Calculated properties

VSnS₂Se₂ (space group P3m1)
functional: rev-vdW-DF2
near-Fermi-level density of states (DOS, window half-width ≈ 0.2 eV): 0.415 states/eV per atom
DOS spin polarization near EF: 77.02 %
largest on-site spin moment: 1.177 μ_B

CuFeZr₂O₆ (space group R3)
functional: rigid-ion Morse (force field)
lowest optical phonon frequency at Γ (imaginary shown as negative): 78.61 cm-1